Calculated properties

* TaReSi4 (F222): HSE06 density 9.85 g/cm³, energy above competing phases 156 meV/atom